{"compound": "CaThF₆ (calcium thorium fluoride)", "space_group": "Fm-3m, cubic", "method": "PET-MAD-S 1.6 (machine-learned potential)", "bulk modulus [GPa]": 59}
{"compound": "Mg-Zn compound MgZn₅", "space_group": "P-6m2, hexagonal", "method": "HSE06", "energy of formation [eV/atom]": 0.02}
{"compound": "Sr-Mg-Au-Ga compound SrMgAu₂Ga₂", "space_group": "P-3m1, trigonal", "method": "PET-OMAD-S (machine-learned potential)", "remark": "without LO-TO splitting", "top optical phonon [cm-1]": 222}
{"compound": "Mg8Ni3Rh", "space_group": "C2/m", "method": "SevenNet-l3i5 (machine-learned potential)", "energy of formation [eV/atom]": -0.20}
{"compound": "Nb-Zn compound NbZn₂", "space_group": "P6/mmm, hexagonal", "method": "MACE-MPA-0 (machine-learned potential)", "remark": "without LO-TO splitting", "top optical phonon [cm-1]": 245}
{"compound": "NaLi₂Sb (sodium lithium antimonide)", "space_group": "Amm2, orthorhombic", "method": "HSE06", "remark": "doubtful", "hole mass (harmonic mean over directions) [m_e]": 0.446}
{"compound": "Ga₂AlNP₂", "space_group": "Imm2, orthorhombic", "method": "SCAN", "mean electron mass [m_e]": 0.14}
{"compound": "KMgSb (potassium magnesium antimonide)", "space_group": "P6₃/mmc, hexagonal", "method": "r2SCAN", "remark": "without LO-TO splitting", "top optical phonon [cm-1]": 275}